KTl2Ag3S3 [R-3c], gap: HSE06, wavelength: 2000, thickness: 500; r²SCAN+rVV10 with independent particles and HSE06's gap, where absorption reaches 1 per μm; photon energy at which absorption reaches 1 per μm: 1.43 eV
ordered RbIn0.5Ga0.5H2 [Pmma, No. 51], gap: HSE06, wavelength: 589, thickness: 500; r²SCAN with independent particles and HSE06's gap, where absorption reaches 1 per μm (remark: 0.48 eV above the gap); photon energy at which absorption reaches 1 per μm: 1.50 eV
LiZnN [F-43m], gap: HSE06, wavelength: 589, thickness: 500; r²SCAN+rVV10 with independent particles and HSE06's gap, where absorption reaches 1 per μm; photon energy at which absorption reaches 1 per μm: 1.96 eV
lithium magnesium zinc nitride Li3Mg2ZnN3 [Imm2, No. 44], gap: HSE06, wavelength: 400, thickness: 500; r²SCAN with independent particles and HSE06's gap, where absorption reaches 1 per μm; photon energy at which absorption reaches 1 per μm: 3.04 eV